Q: What does r²SCAN give for Si-terminated fluorite-type CoSi2(100) with one H adatom per surface cell (surface unit cell of area 113 Å²) (remark: the bare face reconstructs in this cell)?
A: The average Si–H bond length between deposited atoms and the substrate is 1.68 Å.

Q: What does r²SCAN give for Si-terminated C54 TiSi2(010) with one adsorbed H atom per cell (cut with its top layer 0.72 Å above the next (Ti) layer, 163 Å² surface cell, with a the shortest axis and c the longest) (remark: the bare face reconstructs in this cell)?
A: The average Si–H bond length between deposited atoms and the substrate is 1.62 Å and the average Ti–H bond length between deposited atoms and the substrate is 1.91 Å.